Computed values

| compound | system | theory | remark | C_Q(¹⁷O) [MHz] |
|---|---|---|---|---|
| a-InGaZnO4 cooled at a rate of 270 × 10¹² K/s | O atom (bonded to 1 In, 1 Ga and 2 Zn; 2.80 Å from the defect) at an O vacancy (charge 0; the missing O was bonded to 2 Ga and 1 Zn; nearest metals Zn at 1.6 Å, Ga at 1.8 Å, Ga at 1.8 Å, Zn at 3.2 Å and In at 3.4 Å) | HSE06 on r2SCAN geometries | such values missed their lab check; a learned potential made the glass | 2.68 |